Computed values

| crystal | case | functional | remark | isotropic ⁶⁷Zn hyperfine coupling a [MHz] | axial ⁶⁷Zn hyperfine coupling b (A∥ = a + 2b) [MHz] |
|---|---|---|---|---|---|
| ZnO | (S_O–V_Zn) defect complex, charge +1, spin 1/2, about C1 symmetry, nucleus: Zn with 3 O at 1.92 to 1.93 Å and 1 S at 2.69 Å, 2.69 Å from the atom with the most spin | DD-PBE0 on HSE06 geometries | the isotropic part lacks core polarization | 6.87 | 4.13 |
| alpha-Al2O3 | (Zn_Al–Zn_Al) defect complex, charge +1, spin 3/2, about C1 symmetry, nucleus: Zn with 6 O at 1.92 to 2.14 Å, part of the defect, 2.05 Å from the atom with the most spin | HSE06 | the ground state is unsure; the isotropic part lacks core polarization | -37.3 | 2.36 |